First-principles data

Task: estimate the rVV10 result for C2H5N7O4 in P21/c (under 1 GPa).
Answer: computed band gap Eg 2.11 eV

Q: What does OFR2 give for Ni3In2Bi in P63/mmc (remark: doubtful: it includes the strain energy of another functional's geometry)?
A: The enthalpy of formation is -0.12 eV/atom.

Q: What does DFT (PBEsol) give for HfTa4C3N in Cm?
A: The atomic volume is 12.1 Å^3/atom.

Task: estimate the PBEsol+DMFT result for Mn4N in Pm-3m ((110)-plane biaxial strain: +3%, cell clamped out of plane).
Answer: computed band gap Eg 0.00 eV

Q: What does DFT (r2SCAN) give for Au8Ag in I4/mmm (-0.5% axial strain in the [110] direction) (remark: doubtful: the k-mesh, or the interpolation on it, may be too coarse)?
A: The unit-cell edge length a is 10.45 Å, the lattice constant c is 2.904 Å, the mean NN distance is 2.847 Å, the shortest center-to-vertex distance in the Au coordination polyhedron is 2.844 Å, the longest Au bond length in the first coordination shell is 2.904 Å and the mean ε_trans is 0.136 %.

Q: What does MACE-MPA-0 (machine-learned potential) give for KLiHgAs in R3m?
A: The atomic volume is 28.8 Å^3/atom.

Q: What does PET-OMat-S (machine-learned potential) give for Mg3NbIr4 in Cmmm?
A: The atomic volume is 15.5 Å^3/atom.

Task: estimate the DFT (PBEsol) result for Si2GeSn in Pmm2 (+4.5% isotropic strain within the (001) plane).
Answer: atomic volume 25.1 Å^3/atom

Task: estimate the DFT (r2SCAN) result for Nb2PtCo3 in R-3m (+2% uniaxial strain along [1-100]).
Answer: unit-cell edge length a 4.839 Å, lattice constant c 12.19 Å, ρ_calc 11.39 g/cm³, mean NN distance 2.530 Å, shortest center-to-vertex distance in the Nb coordination polyhedron 2.778 Å and longest Nb bond length in the first coordination shell 3.069 Å

Q: What does DFT (r2SCAN) give for USb2O6 in P-3m1 (remark: without LO-TO splitting)?
A: The maximum zone-center phonon frequency (no LO-TO splitting) is 616 cm⁻¹.

Q: What does TM give for ZrNb3WN5 in Imm2?
A: The DOS within ~0.2 eV of EF is 0.317 states/eV per atom.

Q: What does DFT (r2SCAN) give for NiTe2 in Pa-3 (at the lattice parameters of PdTe2)?
A: The G_VRH is 16.50 GPa, the isotropic Young's modulus in the Voigt–Reuss–Hill (VRH) scheme is 42.86 GPa, the single-crystal elastic constant C11 is 47.93 GPa, the single-crystal elastic constant C12 is 29.36 GPa, the single-crystal elastic constant C44 is 24.23 GPa and the polycrystalline Poisson's ratio ν (Hill average) is 0.299.

Task: estimate the AK13 result for PbGe2SSe2 in Imm2 (under 6 GPa).
Answer: strong-absorption edge at α = 10 × 10⁴ cm⁻¹ 1.197 eV, spectral reflectance at 589 nm 54.02 %, imaginary refractive index (589 nm) 2.565, n(193 nm) 0.839 and imaginary refractive index (193 nm) 1.867

Q: What does DFT (PBEsol) give for CoNi6Sb in P4/mmm (+1% isotropic strain within the (110) plane)?
A: The DOS within ~0.2 eV of EF is 1.286 states/eV per atom, the spin polarisation in the vicinity of the Fermi level is -71.41 %, the largest atomic spin magnetic moment is 1.842 Bohr magnetons, the E_strained − E_unstrained is 2.317 meV/atom and the mean in-plane normal stress in the tension-positive convention is 3.354 GPa.

Task: estimate the GW (G0W0@HSE06) result for Mg2AgAlTe4 in I-42m (-0.5% isotropic strain within the (100) plane).
Answer: computed Eg (direct) 3.175 eV

Q: What does mTASK give for SrLiSeF in P4/nmm?
A: The average electron effective mass is 0.51 m₀.